{"formula": "Ca2Ni4B4ON", "sg": "#65", "xc": "GGA-PBEsol", "lowest optical phonon frequency at Γ (imaginary shown as negative) [cm^-1]": 148.6}
{"formula": "KAlO2", "sg": "#33", "xc": "HSE", "calculated electronic band gap [eV]": 5.6}
{"formula": "WPt2S2Se4", "sg": "P3m1", "xc": "r²SCAN+rVV10", "formation enthalpy [eV atom⁻¹]": -0.4}
{"formula": "Ga3Al3TeSe2S3", "sg": "P31m", "case": "-1% biaxial strain in the (0001) plane", "xc": "rVV10", "strain energy per atom [meV atom⁻¹]": 1.689, "average in-plane stress (σxx + σyy)/2 (tensile > 0) [GPa]": -1.098}